{"compound": "TiTa2Mo6", "space_group": "P-31m", "system": "(10-10) surface, 13.3 Å film", "method": "PET-MAD-S 1.6 (machine-learned potential)", "E_surf [J/m^2]": 2.9}
{"compound": "(110)-oriented Mg2Y6C surface", "space_group": "C2/m", "system": "11.4 Å thick layer", "method": "PBEsol", "electronic density of states near the Fermi level (within about 0.2 eV) [states/eV per atom]": 1.643}
{"compound": "Ta3W", "space_group": "R-3m", "system": "(0001) surface, 4.7 Å film", "method": "r2SCAN", "WF [eV]": 3.6}
{"compound": "Zr5Al", "space_group": "P-62m", "method": "PET-OMAD-S (machine-learned potential)", "second-order elastic constant C44 [GPa]": 43.44, "highest Γ-point phonon frequency of the simulation cell [cm-1]": 259.8, "Hill-averaged Poisson ratio": 0.295, "longitudinal wave speed c_L in a polycrystal [km/s]": 4.974, "v_t (polycrystal) [km/s]": 2.683, "Debye characteristic temperature from elastic data [K]": 322.0}